Calculated properties

| crystal | space group | system | theory | remark | total spin magnetic moment of the cell [Bohr magnetons] | highest spin magnetic moment among all atomic sites [Bohr magnetons] |
|---|---|---|---|---|---|---|
| monoclinic MgZnO₂ | C2/m, No. 12 | neutral vacant Mg site (site 2 of 2), 32-atom supercell | DFT (LDA) | - | 1.999 | 0.344 |
| monoclinic W₂Mo₃S₃Se₇ | Cm, No. 8 | Cl substitutional on S (site 3 of 3), 1-in-6 replacement | PBEsol0 | doubtful | 0.500 | 0.289 |